Computed values

compound & symmetry & system & method & remark & result \\
\hline
amorphous In-Zn oxide (In:Zn = 2:1) & - & O atom (bonded to 3 In and 1 Zn; 3.23 Å from the defect) at an O vacancy (charge +2; the missing O was bonded to 1 In and 3 Zn; nearest metals Zn at 1.8 Å, Zn at 2.0 Å, In at 2.7 Å, Zn at 2.7 Å and In at 3.3 Å) & r²SCAN & not checked against measurements; a learned potential made the glass; without the cell's charged background, about 0.2 eV higher per unit of positive charge; with the core hole its sign may differ & O 1s binding energy shift without final-state effects, relative to the O average in the defect-free film -0.04 eV; O 1s binding energy shift without final-state effects, relative to the same atom in the absence of the defect 0.09 eV \\
pristine Mo(110) & - & band of the symmetric Mo-O stretch of OH bonded to three Mo (one mode per cell) at the reacting site after the step H2O → OH* + H* (H2O dissociates at a bond to H), 1.1 nm² cell & rev-vdW-DF2 & the product may have lower forms & average length of the stretching bonds 2.180 Å \\
Ge(110), with one H on each top Ge atom & - & etch step (*Ge)(*GeH)2Ge• + SF4(g) → (*Ge)(*GeH)2GeF + SF3(g) (the dangling bond taking F from SF4), 1.36 nm² cell & HSE06-D3(BJ)//r2SCAN+rVV10 with a ωB97M-V cluster correction & not checked against measurements; its electronic state is in doubt & relative energy of the adsorbed product state (separated reactants = 0) -1.01 eV \\
As2Se3 & C2/m, no. 12 & K atom occupying an As lattice site (K_As), on the 4i site with 3 Se neighbours at a mean 2.47 Å, in the growth that favours it most, with chemical potentials relative to the elements of -2.6 eV for K and -0.31 eV for As & r2SCAN+rVV10 with HSE06 band edges & not checked against measurements & defect formation energy at the valence band maximum (q = 0) 1.19 eV; defect formation energy at the valence band maximum (q = -2) 1.68 eV; defect formation energy at mid-gap 0.61 eV \\